First-principles data

[r2SCAN] IGZO (InGaZnO₄) (No. 10), complex formed by a native O interstitial and a native O interstitial, Ga and Zn ordered in rows, charge -2, on the O site with 2 Ga at 1.89 to 1.90 Å and 2 Zn at 1.99 to 2.34 Å, atom: Zn with 6 O at 1.98 to 2.48 Å, 2.1 Å from the defect: ground-state partial charge on zinc from Bader analysis = 1.37 e, Zn Bader charge variation ΔQ with respect to the perfect lattice = 0.04 e
[LDA] Ca-alloyed SrTiO₃ perovskite with 4 Ca on the Sr sublattice per 8 formula units, one quasi-random cell, (001) film clamped to the lattice of SrRuO3, space group Pm, pseudocubic axes a ≤ b, single domain at 0 K and fixed strain (remark: the same calculation in r2SCAN+rVV10 missed its lab check; the perovskite cell's tilts and polarity may come from its cation order; for one orientation of the dopants; the cell is polar, so this may be a frozen ferroelectric's response; omits the quantum motion that keeps real SrTiO3 non-polar): through-thickness large-signal dielectric constant κ for a ±1 MV/cm field swing = 81.1, P(1 MV/cm) − P(0) along the film normal = 7.09 μC/cm², energy density ∫E dP on charging to 1 MV/cm along the surface normal = 3.54 J/cm³
[optB88-vdW//r²SCAN+rVV10] Ru (0001), bare, reaction HfCpCl3 → Hf(C5H5)Cl2* + Cl* (HfCpCl3 = trichloro(cyclopentadienyl)hafnium) at a full inhibitor layer of acetylacetone (enol) (bound by Hacac → C5H7O2* + ½ H2; 2.5 per nm²), less one molecule per cell,, A = 1.57 nm² per cell (remark: not checked against measurements; an unconfirmed saddle; the inhibitors move aside, over an unknown barrier): transition-state energy relative to the separated reactants = -0.96 eV, barrier height measured from the adsorbed state = 0.28 eV, shift of the transition-state energy by the inhibitor, inhibited less uninhibited surface, each at its best site = 1.33 eV
[r2SCAN] Cl substituting for Co at the coincidence interface of Si-terminated CoSi2(111) with β-Si3N4(0001), one solute atom per 0.49 nm², with Si₃N₄ strained -1.2% and -1.2% to fit a 4:1 surface-cell match at 0° rotation (remark: this method missed its lab check; an idealized interface, with no sites tried inside the Si3N4; may not be fully relaxed; the fracture surfaces are metastable): ΔW_sep per solute atom (Rice-Wang), solute on the CoSi₂ fracture surface, negative for embrittlement = -2.42 eV, change in work of separation per unit area, solute on the CoSi₂ fracture surface = -0.79 J m-2
[r²SCAN ΔSCF on r²SCAN+rVV10 geometries] dehydrated a-SiO₂ (strained, exposed Si sites, 1.4 free OH nm⁻²), Br atom (bonded to Si of the surface; accepting an H bond from O) of reacted HfBr4 (split into Br3Hf (on O and Si) and Br (on Si)), areal coverage of 0.69 per square nanometer (remark: its lab check passed, but had no case like this; one small patch, and a learned potential made the glass; the surface is metastable, as it has a lower form; other products may be lower): Br 3d5/2 core-level binding energy (CLBE, from the surface's pre-adsorption vacuum level, aligned to one measured peak) = 75.88 eV
[r²SCAN+rVV10] a-Si₃N₄ surface bearing 4.3 NH₂ groups and 4.3 NH groups per nm², reaction MoO2Br2 → MoO2Br2* (in which the surface's Si-N bond parts) at a full inhibitor layer of acetylacetone (enol) (bound by Hacac + NH2* → C5H7O2* + NH3; 3.4 per nm²), less one molecule per cell,, A = 1.16 nm² per cell (remark: an unconfirmed saddle; one patch of a glass that a learned potential made; the slab has a lower form): atoms-in-molecules (AIM) charge of the reacting Si atom at the transition state = 3.11 e, atoms-in-molecules (AIM) charge of the reacting N atom at the transition state = -1.29 e, atoms-in-molecules (AIM) charge of the reacting Mo atom at the transition state = 2.40 e, atoms-in-molecules (AIM) charge of the reacting O atom at the transition state = -1.20 e
[rev-vdW-DF2] coherent epitaxial Al layer on the clean θ-TaN(0001) surface with Ta as the outermost substrate layer (remark: the same calculation in r2SCAN+rVV10 missed its lab check on wetting): incremental formation energy per atom of layer 1 vs. unstrained bulk metal (negative values indicate wetting) = -0.96 eV, formation energy per atom of monolayer 2 relative to the unstrained bulk metal = -0.15 eV, formation energy per atom of monolayer 3 relative to the unstrained bulk metal = -0.03 eV, excess surface energy of the monolayer-covered substrate over the bare substrate, bulk-metal reference = -2.07 J m-2, mean adatom binding energy in the first ML, gas-phase atom reference (positive = bound) = 4.31 eV
[a collision-limit estimate on ωB97M(2)//PBE0-D3(BJ)] gas-phase reaction AsMe2F → AsMe2 + F (remark: not checked against measurements): upper bound on log10(k∞/s⁻¹) at 200 °C = -33.2, upper bound on log10(k∞/s⁻¹) at 300 °C = -24.4, upper bound on log10(k∞/s⁻¹) at 400 °C = -18.3
[harmonic transition-state theory on rev-vdW-DF2] reaction Ni(dmap)* → Ni(CH3N(CH3)CHCH(CH3)O)* + H* on Si-terminated NiSi2(111), dmap: 1-dimethylamino-2-propoxide (remark: this method missed its lab check on barriers; the barrier may be too low, as DFT didn't follow the whole path): log₁₀ of the forward rate constant kf (s⁻¹) at 200 °C = -4.6, log₁₀ of the forward rate constant kf (s⁻¹) at 300 °C = -1.4, log₁₀ of the forward rate constant kf (s⁻¹) at 400 °C = 0.9, log10 of the reverse rate coefficient in s⁻¹ per surface site at 300 °C, for unit coverages of the reacting species = 1.9
[PBEsol ΔSCF on r²SCAN+rVV10 geometries] pristine RuAl(110), surface Al atom (bonded to 6 Ru and 2 Al, and to F of the adsorbate; level with the adsorbate-free surface's top heavy atom; one of 2 alike) beside reacted F2 (split into 2 × F (on Al and Ru)), areal coverage of 1.00 per square nanometer (remark: its lab check passed, but had no case like this; other products may be lower): ΔBE(Al 2p3/2) vs. the substrate peak = 0.66 eV
[r²SCAN+rVV10 + harmonic transition-state theory on rescaled r²SCAN geometries and vibrations] ditantalum nitride (Ta₂N) (No. 162), Cl hopping between interstitial positions, at rest Cl takes a site of N and pushes that atom out, in the fastest direction, within the (001) plane, under 1 bar of Cl2, as if the solution stayed dilute and no compound formed (remark: not checked against measurements; the lowest interstitial has a host atom off its site, which may take a high barrier to reach; the small cell strains the saddle, raising its energy; reaching this path from the most stable site may cost more): log₁₀ of the permeability Φ (atoms m⁻¹ s⁻¹) at 100 °C = -60.9, log₁₀ of the permeability Φ (atoms m⁻¹ s⁻¹) at 400 °C = -26.3, log₁₀ of the permeability Φ (atoms m⁻¹ s⁻¹) at 800 °C = -10.2
[PBE0-D3(BJ)] gaseous W(CO)5(NCMe), NCMe: acetonitrile: dipole moment = 8.28 D, HOMO level = -6.14 eV, calculated HOMO-LUMO separation = 4.55 eV, ZPE = 233.6 kJ mol⁻¹, S°(298 K) = 531 J/(mol K), wavenumber of the strongest IR-active mode in the harmonic approximation = 2056 cm-1